First-principles data

Within OFR2, Mn2Ge in P63/mmc (+0.5% biaxial strain in the (0001) plane) is found to have an electronic DOS in a window of about ±0.2 eV centered on the Fermi energy of 0.736 states/eV per atom, a spin polarization around the Fermi energy of -11.63 %, a largest atomic spin magnetic moment of 2.668 μB, a strain energy of 0.770 meV/atom and a half-trace of the in-plane stress tensor (compression negative) of 2.160 GPa.
Ni3MgS4 in P-43m, cubic (keeping the MnNi3S4 lattice) was studied in DFT-r2SCAN, where its electronic DOS in a window of about ±0.2 eV centered on the Fermi energy equals 0.768 states/eV per atom.
Within DFT-r2SCAN, tantalum monosulfide (TaS) in R-3m, rhombohedral is found to have an electronic DOS in a window of about ±0.2 eV centered on the Fermi energy of 0.856 states/eV per atom and an average electron speed at the Fermi level of 5.283 10⁵ m/s.
Within DFT-r2SCAN, La2Ni3Ge in P-6m2 (-1% biaxial strain in the (0001) plane) is found to have an electronic DOS in a window of about ±0.2 eV centered on the Fermi energy of 0.674 states/eV per atom, a strain energy of 2.286 meV/atom and a half-trace of the in-plane stress tensor (compression negative) of -1.863 GPa.
Within r2SCAN+D3(BJ)-ATM+SOC, PdV2 in P4/nmm, tetragonal is found to have an electronic DOS in a window of about ±0.2 eV centered on the Fermi energy of 0.854 states/eV per atom.
AlHg3La in I4mm, tetragonal (under biaxial strain of -0.5% in the (001) plane) was studied in HSEsol, where its electronic DOS in a window of about ±0.2 eV centered on the Fermi energy equals 0.334 states/eV per atom.
Within TASK, CuPbBi in F-43m is found to have an electronic DOS in a window of about ±0.2 eV centered on the Fermi energy of 0.202 states/eV per atom and an average electron speed at the Fermi level of 5.272 10⁵ m/s.
AgCd2Fe in P4/mmm, tetragonal was studied in HSE12s, where its electronic DOS in a window of about ±0.2 eV centered on the Fermi energy equals 0.303 states/eV per atom, its spin polarization around the Fermi energy equals -24.74 % and its largest atomic spin magnetic moment equals 3.647 μB.
Within DFT-r2SCAN, Ni2ZrSr in P4/mmm, tetragonal is found to have an electronic DOS in a window of about ±0.2 eV centered on the Fermi energy of 0.635 states/eV per atom and an average electron speed at the Fermi level of 3.853 10⁵ m/s.
Ga2Au2YSr in P-3m1, trigonal was studied in LDA+U, where its electronic DOS in a window of about ±0.2 eV centered on the Fermi energy equals 0.514 states/eV per atom.
GaAg2CaS4 in I-42m, tetragonal was studied in DFT-HSE06, where its electronic DOS in a window of about ±0.2 eV centered on the Fermi energy equals 0.246 states/eV per atom.
NbWSiC3 in P3m1 (-0.8% biaxial strain in the (10-10) plane) was studied in r2SCAN-L, where its electronic DOS in a window of about ±0.2 eV centered on the Fermi energy equals 0.428 states/eV per atom, its strain energy equals 2.367 meV/atom and its half-trace of the in-plane stress tensor (compression negative) equals -3.590 GPa.
Within DFT-PBEsol, PtV5 in Cmmm, orthorhombic is found to have an electronic DOS in a window of about ±0.2 eV centered on the Fermi energy of 0.849 states/eV per atom, a G_VRH of 79.87 GPa, a modulus of elasticity (Hill average) of 214.1 GPa, a ν (Hill average) of 0.341, a polycrystalline P-wave velocity of 5.916 km/s and a polycrystalline transverse sound velocity of 2.909 km/s.
Ru2MoTi3 in P4/mmm, tetragonal (keeping the Zr3MoRu2 lattice) was studied in DFT-HSE06, where its electronic DOS in a window of about ±0.2 eV centered on the Fermi energy equals 0.647 states/eV per atom.
NbHf3CN3 in Pm-3m, cubic was studied in DFT (LDA), where its electronic DOS in a window of about ±0.2 eV centered on the Fermi energy equals 0.315 states/eV per atom.
PbAg2Te3 in Imm2, orthorhombic was studied in SOGGA, where its electronic DOS in a window of about ±0.2 eV centered on the Fermi energy equals 0.377 states/eV per atom.
Within OFR2, Al4CuRh2 in P4/mmm, tetragonal (remark: doubtful) is found to have an electronic DOS in a window of about ±0.2 eV centered on the Fermi energy of 0.396 states/eV per atom.
Within DFT-r2SCAN, RhVNb2 in P4/mmm, tetragonal is found to have an electronic DOS in a window of about ±0.2 eV centered on the Fermi energy of 0.841 states/eV per atom, an average electron speed at the Fermi level of 3.075 10⁵ m/s, an unscreened plasma energy averaged over polarisation directions of 4.206 eV, a Drude ħω_p (ab-plane component) of 4.526 eV, a Drude plasma frequency for light polarized along c of 3.479 eV and a directionally averaged resistivity–mean free path product of 11.06 10⁻¹⁶ Ω m².
Within HISS, SnLa3O in Pm-3m, cubic is found to have an electronic DOS in a window of about ±0.2 eV centered on the Fermi energy of 0.750 states/eV per atom.
V2W in Fd-3m, cubic was studied in DFT-PBEsol, where its electronic DOS in a window of about ±0.2 eV centered on the Fermi energy equals 0.534 states/eV per atom, its G_VRH equals 100.2 GPa, its modulus of elasticity (Hill average) equals 265.4 GPa, its C11 equals 395.1 GPa, its C12 equals 181.5 GPa and its C44 equals 95.97 GPa.
Within DFT-PBEsol, Al3CuNiLiY3 in P-6, hexagonal is found to have an electronic DOS in a window of about ±0.2 eV centered on the Fermi energy of 0.868 states/eV per atom, a G_VRH of 34.49 GPa, a modulus of elasticity (Hill average) of 89.58 GPa, a C11 of 109.6 GPa, a C12 of 48.07 GPa and a C13 of 60.07 GPa.
Within AM05, SnAu2Ba2 in Immm, orthorhombic (under biaxial strain of -1.5% in the (100) plane) is found to have an electronic DOS in a window of about ±0.2 eV centered on the Fermi energy of 0.350 states/eV per atom.
Within DFT-PBEsol, Ni2In-type magnesium silicide is found to have an electronic DOS in a window of about ±0.2 eV centered on the Fermi energy of 0.406 states/eV per atom, an unscreened plasma energy averaged over polarisation directions of 7.788 eV, a Drude ħω_p (ab-plane component) of 8.232 eV, a Drude plasma frequency for light polarized along c of 6.814 eV, a directionally averaged resistivity–mean free path product of 9.277 10⁻¹⁶ Ω m² and a product of resistivity and electron mean free path in the ab plane of 8.653 10⁻¹⁶ Ω m².
Within optB86b-vdW, SiWO5 in Amm2, orthorhombic is found to have an electronic DOS in a window of about ±0.2 eV centered on the Fermi energy of 0.155 states/eV per atom.